{"formula": "clean W(110) compared with amorphous SiO2 with an OH density of 4.1 nm⁻²", "case": "initial uptake of dichlorobis(cyclopentadienyl)hafnium after the inhibitor acetic acid (100 Pa; a layer with a one-molecule gap in each cell wherever it stays), precursor at 10 Pa", "xc": "transition-state theory on r²SCAN+rVV10 (no better than guessing on published processes)", "remark": "this method missed its lab check on sticking probabilities; first steps on ideal surfaces, not a film's selectivity; one patch of a glass that a learned potential made; the limits are for a further step that takes 1 s or no time; the reference surface relaxed to a lower form; the slab has a lower form; this approach missed its lab check on selectivity; uptake on SiO2 may be too high; uptake on W(110) is rough", "minimum log10 ratio of the uptake rate on W(110) to that on SiO2 at 250 °C": -15.0, "upper bound of log_10(r_W(110)/r_SiO2), r = uptake rate, at 250 °C": -12.5}